Simulation summary

MoO2Cl2 adsorbed on a full inhibitor layer of (dimethylamino)trimethylsilane (bound by SiMe3(NMe2) + F* → C2H6N* + SiC3H9F; 2.5 per nm²) on amorphous HfO2 with a surface F density of 6.7 nm⁻² (1.19 nm² cell) was studied in transition-state theory on rev-vdW-DF2//r²SCAN+rVV10 (remark: not checked against measurements; one patch of a glass that a learned potential made; the slab has a lower form; with estimated vibrations), where its Arrhenius activation energy of molecular desorption (400 °C) equals 0.92 eV, its log10 of the rate constant of molecular desorption in s⁻¹ (250 °C) equals 9.1, its log10 of the rate constant of molecular desorption in s⁻¹ (400 °C) equals 11.1 and its log10 of the rate constant of molecular desorption in s⁻¹ (550 °C) equals 12.4. Within optB88-vdW//r²SCAN+rVV10, the reaction Ru(tmm)(CO)3 → C7H5O3Ru* + H* (by C-H scission; Ru(tmm)(CO)3 = tricarbonyl(trimethylenemethane)ruthenium) at a full inhibitor layer of (tert-butyl)(dimethylamino)dimethylsilane (bound by SiMe2(tBu)(NMe2) → SiC8H20N* + ½ H2; 1.9 per nm²) on bare Ru(0001) (1.57 nm² cell) (remark: not checked against measurements; an unconfirmed saddle; the inhibitors move aside, over an unknown barrier) is found to have a transition-state energy (relative to the separated reactants) of 1.01 eV, an activation barrier (from the adsorbed state) of 1.80 eV and a shift of the transition-state energy by the inhibitor (inhibited less uninhibited surface, each at its best site) of 3.73 eV. The reaction Ru(tmm)(CO)3 → Ru(tmm)(CO)2* + CO* (Ru(tmm)(CO)3 = tricarbonyl(trimethylenemethane)ruthenium) at a full inhibitor layer of dichlorodimethylsilane (bound by SiMe2Cl2 → SiC2H6Cl* + Cl*; 1.7 per nm²), less one molecule per cell, on bare TiN(100) slab (1.78 nm² cell) was studied in r²SCAN+rVV10 (remark: not checked against measurements; from a constrained structure, not a true saddle), where its transition-state energy (relative to the separated reactants) equals -0.22 eV and its shift of the transition-state energy by the inhibitor (inhibited less uninhibited surface, each at its best site) equals 0.55 eV. The initial uptake of GeCl4 with no inhibitor on fully Cl-terminated Si0.5Ge0.5(100)-(2×1), every dimer atom bearing one Cl, relative to amorphous SiO2 carrying 4.1 OH per nm² (precursor at 10 Pa) was studied in transition-state theory on r²SCAN+rVV10 (no better than guessing on published processes) (remark: this method missed its lab check on sticking probabilities; first steps on ideal surfaces, not a film's selectivity; one patch of a glass that a learned potential made; the reference surface relaxed to a lower form; the slab has a lower form; this approach missed its lab check on selectivity; uptake on Cl-terminated SiGe may be too low; uptake on SiO2 may be too high), where its log10 of the uptake rate on Cl-terminated SiGe over that on SiO2 (400 °C) equals -16.4. Within ωB97M-V//r²SCAN+rVV10, the reaction O-H* + Mo(MeCp)(CO)2(NO) → O-Mo(CO)2(NO)* + MeCpH (Mo(MeCp)(CO)2(NO) = dicarbonyl(methylcyclopentadienyl)(nitrosyl)molybdenum) at a full inhibitor layer of bis(dimethylamino)dimethylsilane (bound by SiMe2(NMe2)2 + H* → SiC4H12N* + C2H7N; 2.1 per nm²), less one molecule per cell, on amorphous SiO2 surface with an OH density of 4.1 nm⁻² (1.45 nm² cell) (remark: not checked against measurements; one patch of a glass that a learned potential made; the reference layer relaxed to a lower form; the slab has a lower form) is found to have a reaction energy (from the separated reactants to the adsorbed products) of 0.07 eV and a reaction energy (from the separated reactants to the separated products) of 1.36 eV. The reaction MoF6 → MoF5* + F* at a full inhibitor layer of ethanol (bound by EtOH → C2H5O* + ½ H2; 6.7 per nm²), less one molecule per cell, on bare W(110) slab (1.48 nm² cell, gas at 10 Pa) was studied in transition-state theory on r²SCAN+rVV10 (remark: not checked against measurements; each molecule is taken to wait as the bound ion; from a constrained structure, not a true saddle; the adsorbed precursor is ionized, so this holds only at about one per cell; the inhibitors move aside, over an unknown barrier; the reference layer relaxed to a lower form; the top may be a constrained point on the way into the layer; with estimated vibrations), where its log10 of the prefactor of the reaction from the adsorbed state in s⁻¹ (400 °C) equals 12.2 and its log10 of the rate constant of the reaction from the adsorbed state in s⁻¹ (400 °C) equals 5.5. Within transition-state theory on optB88-vdW//r²SCAN+rVV10, the reaction Ru(PhEt)(Et-chd) → Ru(PhEt)* + Et-chd* (Ru(PhEt)(Et-chd) = (1-ethyl-1,4-cyclohexadiene)(ethylbenzene)ruthenium) on bare Cu(111) slab (1.48 nm² cell, gas at 10 Pa) (remark: r2SCAN+rVV10 missed its lab check on sticking probabilities; a higher saddle may lie on the way; its electronic state is in doubt; the path was followed in a higher electronic state; the saddle covers only part of the step; the saddle may be that of another motion) is found to have a Arrhenius activation energy of the reaction from the adsorbed state (250 °C) of 0.91 eV, a log10 of the rate constant of the reaction from the adsorbed state in s⁻¹ (250 °C) of 5.8, a log10 of the reverse rate constant in s⁻¹ (250 °C) of -1.4 and a log10 of the forward rate per site in s⁻¹, ignoring the reverse reaction (250 °C) of 2.4.